DFT results

formula; space group; system; method; result
ordered TiS1.25Se0.5Te0.25; P3m1, trigonal; -; r2SCAN+D3(BJ); enthalpy of formation -1.3 eV/atom
In5AlP5As; P3m1, trigonal; constrained to the Ga5AlP5As lattice; SCAN; directional harmonic mean hole mass ⟨1/mh*⟩⁻¹ 0.286 m₀
CaScAl6; P4/mmm, tetragonal; -; PET-OMat-S (machine-learned potential); "isotropic shear modulus μ (Hill approximation) 50.43 GPa; Young's modulus E in the Hill approximation 120.9 GPa; elastic modulus C11 134.0 GPa; elastic modulus C12 34.72 GPa; elastic modulus C13 34.10 GPa; elastic modulus C33 129.1 GPa"
ordered BaSn0.75Ge2.25; Cm, monoclinic; uniaxial strain ∥ [001]: -1.6%; HSE06 hybrid DFT; mean atomic volume 26 Å3/atom
Ca3ZnO; Pm-3m, cubic; -; BEEF-vdW; enthalpy of formation -1.3 eV/atom
Hf4Co2NiPt; Pm, monoclinic; at 10 GPa; OFR2; density of electronic states g(E) within roughly 0.2 eV on either side of the Fermi level 0.668 states/eV per atom
Sr3ZrTi2O9; Cmmm, orthorhombic; at 6 GPa; vdW-DF3-opt1; calculated band gap Eg 2.2 eV
C6H8Br4Hg2N2; P-1, triclinic; constrained to the C6H8Cl4Hg2N2 lattice; r2SCAN+D3(BJ); "average nearest-neighbor distance 1.520 Å; mean first-shell distance ⟨R⟩ for the Br site 2.555 Å"